DFT results

PbHg2ZnTe2S2 (space group Pmm2) | rVV10 (remark: doubtful: the cell and its end members may not have kept one structure) | PbHg2ZnTe4–PbHg2ZnS4 mixing energy (Pmm2 endmembers as reference): 57.11 meV/atom